Calculated properties

- Tl<sub>2</sub>Ag<sub>2</sub>SnTe<sub>4</sub> (P2/c, #13): r2SCAN meta-GGA density 7.21 g/cm³, energy above competing phases 134 meV/atom, cohesive energy 2.60 eV/atom
- Hf<sub>2</sub>GeAs<sub>3</sub> (P-4m2, #115): r2SCAN meta-GGA density 9.74 g/cm³, energy above competing phases 20 meV/atom, cohesive energy 4.99 eV/atom, states at Fermi level 0.31 per eV per atom
- Ge<sub>3</sub>TeSe<sub>2</sub> (P-3m1, #164): r2SCAN+rVV10 density 5.51 g/cm³, energy above competing phases 20 meV/atom, cohesive energy 3.50 eV/atom, states at Fermi level 0.08 per eV per atom
- ScHf<sub>3</sub> (Cmcm, #63): r2SCAN meta-GGA density 10.62 g/cm³, energy above competing phases 4 meV/atom, cohesive energy 5.78 eV/atom, states at Fermi level 0.60 per eV per atom
- Ca4Cu (C2/m): r2SCAN meta-GGA density 2.13 g/cm³, energy above competing phases 47 meV/atom, cohesive energy 2.46 eV/atom, states at Fermi level 0.81 per eV per atom
- CuAgZn<sub>2</sub> (P4/mmm, #123): r2SCAN meta-GGA density 8.98 g/cm³, energy above competing phases 24 meV/atom, cohesive energy 2.50 eV/atom, states at Fermi level 0.22 per eV per atom
- Sr<sub>4</sub>CaGe<sub>3</sub> (I4/mcm, #140): r2SCAN meta-GGA density 3.96 g/cm³, energy above competing phases 12 meV/atom, cohesive energy 3.30 eV/atom, states at Fermi level 0.10 per eV per atom
- NaGe<sub>2</sub>N<sub>3</sub> (Cmc2<sub>1</sub>, #36): r2SCAN+rVV10 density 4.81 g/cm³, energy above competing phases -126 meV/atom, cohesive energy 4.34 eV/atom
- CdAl4Sb4S (R3m): r2SCAN+rVV10 density 4.33 g/cm³, energy above competing phases 16 meV/atom, cohesive energy 3.42 eV/atom
- BaSrLaBiO6 (P-1): r2SCAN+rVV10 density 6.80 g/cm³, energy above competing phases 11 meV/atom, cohesive energy 5.46 eV/atom
- Sc<sub>3</sub>SbTe<sub>2</sub> (Immm, #71): r2SCAN+rVV10 density 5.62 g/cm³, energy above competing phases 42 meV/atom, cohesive energy 4.68 eV/atom, states at Fermi level 0.62 per eV per atom
- Hf<sub>2</sub>O (Pnnm, #58): r2SCAN meta-GGA density 13.62 g/cm³, energy above competing phases 41 meV/atom, cohesive energy 7.14 eV/atom, states at Fermi level 0.25 per eV per atom
- LaLuAl<sub>4</sub> (R-3m, #166): r2SCAN+rVV10 density 5.69 g/cm³, energy above competing phases 15 meV/atom, cohesive energy 4.50 eV/atom, states at Fermi level 0.55 per eV per atom
- MgRhP (Pnma): r2SCAN+rVV10 density 5.98 g/cm³, energy above competing phases 28 meV/atom, cohesive energy 4.52 eV/atom, states at Fermi level 0.37 per eV per atom
- AgZn<sub>2</sub>AlO<sub>4</sub> (I-42m, #121): r2SCAN meta-GGA density 5.64 g/cm³, energy above competing phases 90 meV/atom
- γ''-NbNi3 (I4/mmm): r2SCAN meta-GGA density 9.26 g/cm³, energy above competing phases 7 meV/atom, cohesive energy 5.37 eV/atom, states at Fermi level 0.38 per eV per atom
- Ga<sub>2</sub>Se<sub>5</sub> (I4/m, #87): r2SCAN+rVV10 density 5.21 g/cm³, energy above competing phases 39 meV/atom, cohesive energy 3.25 eV/atom
- Sr<sub>3</sub>CuMnO<sub>6</sub> (C2/c, #15): r2SCAN+U density 5.46 g/cm³, energy above competing phases 12 meV/atom
- CuPtO2 (Pmna): r2SCAN meta-GGA density 10.24 g/cm³, energy above competing phases -33 meV/atom, cohesive energy 4.49 eV/atom
- ScCoGe (Pnma, #62): DFT (PBEsol) density 6.58 g/cm³, energy above competing phases -60 meV/atom, states at Fermi level 0.48 per eV per atom
- baddeleyite-type TaON: r2SCAN+rVV10 density 11.02 g/cm³, energy above competing phases -81 meV/atom, cohesive energy 7.57 eV/atom
- AgGa2AsSe2 (I-4m2): r2SCAN meta-GGA density 5.49 g/cm³, energy above competing phases 23 meV/atom, cohesive energy 3.23 eV/atom
- ordered Mg<sub>0.75</sub>Zn<sub>0.25</sub>O (Pm-3m, #221): r2SCAN+rVV10 density 4.49 g/cm³, energy above competing phases 17 meV/atom, cohesive energy 4.98 eV/atom
- Li2MgF4 (P4122): r2SCAN+rVV10 density 2.75 g/cm³, energy above competing phases 22 meV/atom, cohesive energy 4.70 eV/atom